Simulation summary

hydroxylated α-Al2O3 (0001) with a bridging OH density of 15.3 nm⁻², reaction O-H* + Pt(MeCp)Me3 → O-Pt(MeCp)Me2* + CH4 (first ligand exchange), 1.37 nm² surface cell by r2SCAN+rVV10 (remark: not checked against measurements) → energy change on reactant adsorption (adsorbed minus separated) -0.78 eV, E(separated products) − E(separated reactants) -0.33 eV, ΔE_rxn (separated reactants → separated products, best site found) -0.94 eV, reaction energy ΔEr before product desorption, referenced to the separated reactants -0.54 eV, energy change on desorption of the product molecule (adsorbed → gas) 0.21 eV
MoSe2 (2H polytype, P63/mmc) containing 6.7×10²⁰ Tc atoms per cm³ on 4.17% of its Mo lattice sites, bulk vdW solid, neutral dopant array, undoped-host lattice parameters from r2SCAN+rVV10, site point group mm2, SOC off by r2SCAN on r2SCAN+rVV10 geometries (remark: not checked against measurements; another form is close in energy, and other methods may prefer it) → M_tot per dopant 1 μB, Tc local moment 0.50 μB, spin moment on the atoms adjacent to Tc 0.06 μB
interstitial hydrogen in amorphous indium tin zinc oxide (In:Sn:Zn = 4:1:1), N = 150 atoms, sample 5 by DFT (r2SCAN) (remark: a learned potential made the glass; not checked against measurements) → mean relative energy of all O-site configurations vs. the lowest-energy structure found, charge +1 0.97 eV, spread (standard deviation) of the site energies over all O sites, charge state +1 0.50 eV
m-HfO2, Ir interstitial (Ir_{i}), charge 0, spin 1/2, about C1 symmetry, nucleus: Ir with 4 O at 2.07 to 2.47 Å and 4 Hf at 2.51 to 2.83 Å, part of the defect and with the most spin by DD-PBE0 on HSE06 geometries (remark: transition-metal guests' couplings missed their lab check; this charge is never the stable one; the orbital term is left out, and may be large; the isotropic part lacks core polarization) → anisotropic ¹⁹³Ir hyperfine constant b (A∥ = a + 2b) -14.9 MHz
monoclinic Ga2O3, Mg substituting for Ga (Mg_{Ga}), 4i Wyckoff site, 6 O neighbours, mean distance 2.00 Å by DD-RSH-CAM → off-center displacement of Mg (charge state +1) 0.19 Å
wet-etch step in which aqueous F⁻ with NH4⁺ cleaves the Si-Si bond of Si(SiH3)2F-SiH3 (cluster model of Si), associative route in 1 M pre-associated etchant with 3 extra explicit solvent waters by LC-ωPBE-D3(BJ)/SMD//B3LYP-D4 (remark: this method missed its lab check; B3LYP-D4 and ωB97M-V disagree, so the saddle may be misplaced) → Gibbs free energy barrier at 25 °C (largest rise from the reactants or any preceding minimum) 94.9 kJ mol⁻¹, log10 of the per-bond transition state theory rate in s⁻¹ at 25 °C with 1 M preformed etchant complex -3.8
polar orthorhombic (Pca21) ZrO2 with Ca on 6.25% of the cation sites and compensating vacancies on 3.12% of the O sites, (001) film at +2% biaxial strain, one quasi-random Zr30Ca2O62 cell, uniform polarization reversal with oxygen crossing the cation planes, through Pbcm by DFT (r2SCAN) (remark: not checked against measurements; the polar phase is strongly distorted) → energy barrier to polarisation reversal, ΔEb 162.4 meV per formula unit, reaction energy of polarization switching, E_final − E_initial, without dopant rearrangement 2.9 meV per formula unit, ½ΔP on switching, c-axis component 76.0 μC/cm²
the reaction CH3CH(CH3)NH* → CH3CH(CH3)N* + H* on Al-terminated Ni2Al3(10-11) by optB88-vdW//rev-vdW-DF2 (remark: not checked against measurements) → reaction energy E_rxn, non-interacting separate adsorbates -0.12 eV